Simulation summary

| Crystal | Symmetry | Functional | Average volume per atom [A^3/atom] |
|---|---|---|---|
| SmAl3Br12 | P3121, No. 152 | r2SCAN+rVV10 | 34.6 |